Task: estimate the PBEsol result for w-ZnO with 12.5% Al and 6.25% compensating vacancies on the cation sublattice (zero external stress, single Zn39Al6O48 SQS cell, concerted ferroelectric switching via layered hexagonal geometry) (remark: the same calculation in r2SCAN+rVV10 missed its lab check; real films switch at far lower fields).
Answer: intrinsic coercive field from the path's steepest slope (forward) 15.4 MV/cm and intrinsic coercive field from the path's steepest slope (backward) 14.0 MV/cm

Q: What does r2SCAN give for polar orthorhombic (Pca21) ZrO2 with Ga on 6.25% of the cation sites and compensating vacancies on 1.56% of the O sites ((111) film at -1% biaxial strain, one quasi-random Zr30Ga2O63 cell, uniform polarization reversal with the polar and spacer layers swapping roles) (remark: the same calculation in r2SCAN+rVV10 missed its lab check; the polar phase is strongly distorted; real films switch at far lower fields)?
A: The intrinsic coercive field from the path's steepest slope (forward) is 4.9 MV/cm and the intrinsic coercive field from the path's steepest slope (backward) is 2.1 MV/cm.

Q: What does r2SCAN give for Li-Y co-doped wurtzite ZnO with 4.17% Li and 4.17% Y on the cation sites (zero external stress, single Zn44Li2Y2O48 SQS cell, concerted ferroelectric switching via layered hexagonal geometry) (remark: the same calculation in r2SCAN+rVV10 missed its lab check; real films switch at far lower fields)?
A: The intrinsic coercive field from the path's steepest slope (forward) is 15.3 MV/cm and the intrinsic coercive field from the path's steepest slope (backward) is 15.6 MV/cm.

Task: estimate the r2SCAN result for polar Pca2₁ HfO2 with cation-site fractions of 6.25% Mg and 6.25% W (0 GPa, one Hf28Mg2W2O64 quasirandom supercell, spatially uniform +P to −P switching, cross-plane oxygen motion through Pbcm) (remark: the same calculation in r2SCAN+rVV10 missed its lab check; real films switch at far lower fields).
Answer: intrinsic coercive field from the path's steepest slope (forward) 18.2 MV/cm and intrinsic coercive field from the path's steepest slope (backward) 17.2 MV/cm

Task: estimate the LDA result for polar orthorhombic (Pca21) Hf0.5Zr0.5O2 with Lu on 6.25% of the cation sites and compensating vacancies on 1.56% of the O sites ((111) film at 0% biaxial strain, one quasi-random Hf15Zr15Lu2O63 cell, uniform polarization reversal with oxygen crossing the cation planes, through Pbcm) (remark: the same calculation in r2SCAN+rVV10 missed its lab check; real films switch at far lower fields).
Answer: intrinsic coercive field from the path's steepest slope (forward) 19.0 MV/cm and intrinsic coercive field from the path's steepest slope (backward) 17.9 MV/cm

Q: What does PBEsol give for wurtzite AlN with Y on 33.3% of the cation sites ((0001) film at +3% biaxial strain, one quasi-random Al32Y16N48 cell, uniform polarization reversal through the layered hexagonal structure) (remark: the same calculation in r2SCAN+rVV10 missed its lab check; real films switch at far lower fields)?
A: The intrinsic coercive field from the path's steepest slope (forward) is 16.6 MV/cm and the intrinsic coercive field from the path's steepest slope (backward) is 16.8 MV/cm.

Q: What does r2SCAN give for polar Pca2₁ Hf0.5Zr0.5O2 with cation-site Sc and anion-site Cl fractions of 6.25% and 3.12% respectively (0 GPa, one Hf15Zr15Sc2O62Cl2 quasirandom supercell, spatially uniform +P to −P switching, cross-plane oxygen motion through Pbcm) (remark: the same calculation in r2SCAN+rVV10 missed its lab check; real films switch at far lower fields)?
A: The intrinsic coercive field from the path's steepest slope (forward) is 14.7 MV/cm and the intrinsic coercive field from the path's steepest slope (backward) is 14.2 MV/cm.

Q: What does r2SCAN give for the polar Pca2₁ phase of ZrO2 with 6.25 cat.% Tm and compensating vacancies on 1.56% of O sites (σ = 0, Zr30Tm2O63 SQS (one configuration), homogeneous P reversal through P4_2/nmc) (remark: the same calculation in r2SCAN+rVV10 missed its lab check; real films switch at far lower fields)?
A: The intrinsic coercive field from the path's steepest slope (forward) is 7.6 MV/cm and the intrinsic coercive field from the path's steepest slope (backward) is 6.2 MV/cm.

Q: What does PBEsol give for the polar Pca2₁ phase of Hf0.5Zr0.5O2 with 6.25 cat.% Li and compensating vacancies on 4.69% of O sites (σ = 0, Hf15Zr15Li2O61 SQS (one configuration), homogeneous P reversal through P4_2/nmc) (remark: the same calculation in r2SCAN+rVV10 missed its lab check; the polar phase is strongly distorted; real films switch at far lower fields)?
A: The intrinsic coercive field from the path's steepest slope (forward) is 4.8 MV/cm and the intrinsic coercive field from the path's steepest slope (backward) is 3.3 MV/cm.

Q: What does PBEsol give for wurtzite Al0.67Sc0.33N co-doped with 2.08% C and 2.08% O on the anion sublattice (zero external stress, single Al32Sc16CN46O SQS cell, concerted ferroelectric switching via layered hexagonal geometry) (remark: the same calculation in r2SCAN+rVV10 missed its lab check; real films switch at far lower fields)?
A: The intrinsic coercive field from the path's steepest slope (forward) is 8.9 MV/cm and the intrinsic coercive field from the path's steepest slope (backward) is 7.5 MV/cm.

Task: estimate the r2SCAN result for polar orthorhombic (Pca21) ZrO2 ((101) film, 0% biaxial strain, homogeneous switching with exchange of the polar and spacer layers) (remark: the same calculation in r2SCAN+rVV10 missed its lab check; another path to the same state is lower; real films switch at far lower fields).
Answer: intrinsic coercive field from the path's steepest slope (forward) 11.2 MV/cm and intrinsic coercive field from the path's steepest slope (backward) 11.3 MV/cm

Task: estimate the r2SCAN result for polar orthorhombic (Pca21) Hf0.5Zr0.5O2 with Ti on 12.5% of the cation sites (biaxially strained (0%) (001) film, single Hf14Zr14Ti4O64 SQS, coherent polarization reversal by exchange of the polar and nonpolar spacer layers) (remark: the same calculation in r2SCAN+rVV10 missed its lab check; real films switch at far lower fields).
Answer: intrinsic coercive field from the path's steepest slope (forward) 9.7 MV/cm and intrinsic coercive field from the path's steepest slope (backward) 8.2 MV/cm

Q: What does LDA give for polar Pca2₁ HfO2 with cation-site fractions of 3.12% Si and 3.12% Ti (fully relaxed at zero stress, one Hf30SiTiO64 special quasirandom structure, uniform switching path that exchanges the polar and spacer layers) (remark: the same calculation in r2SCAN+rVV10 missed its lab check; real films switch at far lower fields)?
A: The intrinsic coercive field from the path's steepest slope (forward) is 16.1 MV/cm and the intrinsic coercive field from the path's steepest slope (backward) is 15.3 MV/cm.

Q: What does r2SCAN give for polar Pca2₁ Hf0.5Zr0.5O2 with cation-site Al and anion-site Cl fractions of 6.25% and 3.12% respectively (fully relaxed at zero stress, one Hf15Zr15Al2O62Cl2 special quasirandom structure, uniform switching path that exchanges the polar and spacer layers) (remark: the same calculation in r2SCAN+rVV10 missed its lab check; real films switch at far lower fields)?
A: The intrinsic coercive field from the path's steepest slope (forward) is 8.8 MV/cm and the intrinsic coercive field from the path's steepest slope (backward) is 3.0 MV/cm.

Q: What does r2SCAN+rVV10 give for polar orthorhombic (Pca21) HfO2 with Sn on 6.25% of the cation sites (biaxially strained (-2%) (111) film, single Hf30Sn2O64 SQS, coherent polarization reversal by exchange of the polar and nonpolar spacer layers) (remark: this method missed its lab check; another path to the same state is lower; real films switch at far lower fields)?
A: The intrinsic coercive field from the path's steepest slope (forward) is 13.1 MV/cm and the intrinsic coercive field from the path's steepest slope (backward) is 13.1 MV/cm.

Task: estimate the r2SCAN result for polar Pca2₁ Hf0.5Zr0.5O2 with cation-site fractions of 6.25% Mg and 12.5% Nb (σ = 0, Hf13Zr13Nb4Mg2O64 SQS (one configuration), homogeneous P reversal through P4_2/nmc) (remark: the same calculation in r2SCAN+rVV10 missed its lab check; the tetragonal structure is distorted; real films switch at far lower fields).
Answer: intrinsic coercive field from the path's steepest slope (forward) 8.7 MV/cm and intrinsic coercive field from the path's steepest slope (backward) 10.7 MV/cm

Task: estimate the PBEsol result for the polar Pca2₁ phase of Hf0.5Zr0.5O2 with 6.25 cat.% Mg and compensating vacancies on 3.12% of O sites (uniform cation-plane-crossing switching path through Pbcm (oxygen crosses), (001) film, ε_biax = +2%, one quasirandom Hf15Zr15Mg2O62 cell) (remark: the same calculation in r2SCAN+rVV10 missed its lab check; real films switch at far lower fields).
Answer: intrinsic coercive field from the path's steepest slope (forward) 26.0 MV/cm and intrinsic coercive field from the path's steepest slope (backward) 12.4 MV/cm

Task: estimate the LDA result for polar Pca2₁ Hf0.5Zr0.5O2 with cation-site fractions of 3.12% Sc and 3.12% P (0 GPa, one Hf15Zr15ScPO64 quasirandom supercell, spatially uniform +P to −P switching, cross-plane oxygen motion through Pbcm) (remark: the same calculation in r2SCAN+rVV10 missed its lab check; real films switch at far lower fields).
Answer: intrinsic coercive field from the path's steepest slope (forward) 32.5 MV/cm and intrinsic coercive field from the path's steepest slope (backward) 33.3 MV/cm

Task: estimate the LDA result for the polar Pca2₁ phase of ZrO2 with 6.25 cat.% Er and compensating vacancies on 1.56% of O sites (uniform cation-plane-crossing switching path through Pbcm (oxygen crosses), (001) film, ε_biax = 0%, one quasirandom Zr30Er2O63 cell) (remark: the same calculation in r2SCAN+rVV10 missed its lab check; real films switch at far lower fields).
Answer: intrinsic coercive field from the path's steepest slope (forward) 16.5 MV/cm and intrinsic coercive field from the path's steepest slope (backward) 15.3 MV/cm

Task: estimate the PBEsol result for the polar Pca2₁ phase of Hf0.25Zr0.75O2 with 6.25 cat.% Al and compensating vacancies on 1.56% of O sites (fully relaxed at zero stress, one Zr23Hf7Al2O63 special quasirandom structure, uniform switching path that exchanges the polar and spacer layers) (remark: the same calculation in r2SCAN+rVV10 missed its lab check; real films switch at far lower fields).
Answer: intrinsic coercive field from the path's steepest slope (forward) 6.9 MV/cm and intrinsic coercive field from the path's steepest slope (backward) 4.0 MV/cm

Task: estimate the LDA result for Be-Hf co-doped wurtzite GaN with 8.33% Be and 8.33% Hf on the cation sites (zero external stress, single Ga40Be4Hf4N48 SQS cell, concerted ferroelectric switching via layered hexagonal geometry) (remark: the same calculation in r2SCAN+rVV10 missed its lab check; real films switch at far lower fields).
Answer: intrinsic coercive field from the path's steepest slope (forward) 29.7 MV/cm and intrinsic coercive field from the path's steepest slope (backward) 30.4 MV/cm

Q: What does r2SCAN give for the polar Pca2₁ phase of Hf0.5Zr0.5O2 with 6.25 cat.% Ca and compensating vacancies on 3.12% of O sites ((111) layer under equibiaxial strain of 0%, one Hf15Zr15Ca2O62 special quasi-random cell, domain-wall-free polarization reversal through the tetragonal phase) (remark: the same calculation in r2SCAN+rVV10 missed its lab check; the tetragonal structure is distorted; real films switch at far lower fields)?
A: The intrinsic coercive field from the path's steepest slope (forward) is 12.0 MV/cm and the intrinsic coercive field from the path's steepest slope (backward) is 7.4 MV/cm.

Task: estimate the r2SCAN+rVV10 result for wurtzite-type Al0.67Sc0.33N containing 4.17 at.% substitutional phosphorus on an anion basis (zero external stress, single Al32Sc16P2N46 SQS cell, concerted ferroelectric switching via layered hexagonal geometry) (remark: this method missed its lab check; real films switch at far lower fields).
Answer: intrinsic coercive field from the path's steepest slope (forward) 26.7 MV/cm and intrinsic coercive field from the path's steepest slope (backward) 27.8 MV/cm

Task: estimate the r2SCAN result for the polar Pca2₁ phase of ZrO2 with 6.25 cat.% Nd and compensating vacancies on 1.56% of O sites ((001) layer under equibiaxial strain of 0%, one Zr30Nd2O63 special quasi-random cell, domain-wall-free polarization reversal through the tetragonal phase) (remark: the same calculation in r2SCAN+rVV10 missed its lab check; real films switch at far lower fields).
Answer: intrinsic coercive field from the path's steepest slope (forward) 9.9 MV/cm and intrinsic coercive field from the path's steepest slope (backward) 5.0 MV/cm